First-principles data

With HISS, we obtain for a Ni substitutional on Co ($\mathrm{Ni_{Co}}$) in Co1 Rh1 V6 in Pm$\bar{3}$ (sublattice concentration 1/4) a density of states within about 0.4 eV of the Fermi energy of 0.470 states/eV per atom. With r2SCAN, we obtain for a neutral Ti vacancy (site 4 of 4) in Ti4NbAl11 in P4mm (64-atom cell) a density of states within about 0.4 eV of the Fermi energy of 0.385 states/eV per atom. With HISS, we obtain for As3 Te1 Y4 in P6$_3$/mmc a density of states within about 0.4 eV of the Fermi energy of 0.211 states/eV per atom. With vdW-DF3-opt2, we obtain for TaNb2VN4 in P-6m2 a density of states within about 0.4 eV of the Fermi energy of 0.178 states/eV per atom. Calculations on TiMn2S6 in P-3m1 with optB88-vdW+U yield a density of states within about 0.4 eV of the Fermi energy of 0.283 states/eV per atom, a spin polarization near E$_F$ of 57.08 % and a maximum site-projected spin moment of 3.590 Bohr magnetons. Calculations on neutral antisite Au on the Ni sublattice (AuNi) (next to 1 Au, 7 In and 3 Ni) in Au1 In2 Ni1 Pd1 in P3m1 (calculated in a cell of 30 atoms) with HSE06 yield a density of states within about 0.4 eV of the Fermi energy of 0.339 states/eV per atom. Calculations on Cu7GaSi2 in I4/mmm with r2SCAN+SOC yield a density of states within about 0.4 eV of the Fermi energy of 0.295 states/eV per atom. Calculations on a Ga substitutional on Ge (GaGe) in Ge1 Hf3 in P1 (sublattice concentration 1/8) with HSE06 yield a density of states within about 0.4 eV of the Fermi energy of 0.638 states/eV per atom. With optPBE-vdW, we obtain for a neutral Rh vacancy defect (VRh) (14-fold site) in Rh2 Ta1 in P6$_3$/mmc (calculated in a cell of 36 atoms) a density of states within about 0.4 eV of the Fermi energy of 0.691 states/eV per atom. With r2SCAN, we obtain for neutral O at an interstitial site ($\mathrm{O_{i}}$) in B2 Co9 Ge4 in I$\bar{4}$2m (calculated in a cell of 30 atoms) a density of states within about 0.4 eV of the Fermi energy of 0.495 states/eV per atom, a spin polarization near E$_F$ of -25.16 %, a total magnetization of the cell of 14.94 Bohr magnetons and a maximum site-projected spin moment of 1.306 Bohr magnetons. With r2SCAN, we obtain for Ir substituting for Rh in Mn3Rh2Se8 in C2/m (1 in 4) (remark: not the ground state) a density of states within about 0.4 eV of the Fermi energy of 0.271 states/eV per atom, a spin polarization near E$_F$ of 51.34 %, a total magnetization of the cell of 22 Bohr magnetons and a maximum site-projected spin moment of 4.472 Bohr magnetons. With PBEsol, we obtain for a neutral N vacancy defect (VN) (site 1 of 3) in Al1 As1 B3 N3 in Pm (calculated in a cell of 32 atoms) a density of states within about 0.4 eV of the Fermi energy of 0.133 states/eV per atom. With r2SCAN, we obtain for a Cl substitutional on S (ClS) (site 2 of 2) in Ba1 Hf4 S8 in R$\bar{3}$m (sublattice concentration 1/16) a density of states within about 0.4 eV of the Fermi energy of 0.357 states/eV per atom. With PBEsol, we obtain for a neutral W vacancy defect (VW) in Hf1 Si1 W1 in Pnma (calculated in a cell of 24 atoms) a density of states within about 0.4 eV of the Fermi energy of 0.378 states/eV per atom. Calculations on a Fe substitutional on Co (FeCo) in Co1 Rh7 in Fm$\bar{3}$m (sublattice concentration 1/4) with r2SCAN (remark: not the ground state) yield a density of states within about 0.4 eV of the Fermi energy of 1.103 states/eV per atom, a spin polarization near E$_F$ of -3.62 %, a total magnetization of the cell of 17.23 Bohr magnetons and a maximum site-projected spin moment of 3.523 Bohr magnetons. With r2SCAN+rVV10, we obtain for Se5 Si1 Y5 in P$\bar{1}$ a density of states within about 0.4 eV of the Fermi energy of 0.211 states/eV per atom. With r2SCAN+D3(BJ), we obtain for a neutral Hf vacancy defect (VHf) (9-fold site) in Hf2 Mo1 Si2 Ta1 in Pmn2$_1$ (calculated in a cell of 24 atoms) a density of states within about 0.4 eV of the Fermi energy of 0.438 states/eV per atom. Calculations on neutral H at an interstitial site ($\mathrm{H_{i}}$) in N3 Zr4 in C2/m (calculated in a cell of 42 atoms) with HSE06 yield a density of states within about 0.4 eV of the Fermi energy of 0.306 states/eV per atom. Calculations on In1 S2 Se1 Y4 in I$\bar{4}$m2 with PBEsol yield a density of states within about 0.4 eV of the Fermi energy of 0.305 states/eV per atom, a Voigt–Reuss–Hill shear modulus of 45.16 GPa, a Young's modulus (Voigt–Reuss–Hill average) of 114.0 GPa, a maximum zone-centre phonon frequency ω$_{max}$ of the modelled cell of 296.8 cm^-1, a ΔE$_{mix}$ vs. I4/mmm Y$_4$InSe$_3$ and I4/mmm Y$_4$InS$_3$ of 2.368 meV/atom and a VRH Poisson's ratio of 0.262. Calculations on Cr1 Fe1 V6 in P4/mmm with PBEsol yield a density of states within about 0.4 eV of the Fermi energy of 1.065 states/eV per atom. With r2SCAN+SOC, we obtain for an Au substitutional on Mo (AuMo) in molybdenum monophosphide in P3m1 (sublattice concentration 1/18) a density of states within about 0.4 eV of the Fermi energy of 0.361 states/eV per atom. With r2SCAN+SOC, we obtain for an I substitutional on Te (ITe) (site 1 of 3) in a sheet of Ta2 Te3 (sublattice concentration 1/18) a density of states within about 0.4 eV of the Fermi energy of 0.298 states/eV per atom. With WC, we obtain for a Zn substitutional on In (ZnIn) in In3 Mg3 Rh1 in P6$_3$/mmc (sublattice concentration 1/12) a density of states within about 0.4 eV of the Fermi energy of 0.369 states/eV per atom. Calculations on rutile ruthenia with r2SCAN yield a density of states within about 0.4 eV of the Fermi energy of 0.596 states/eV per atom.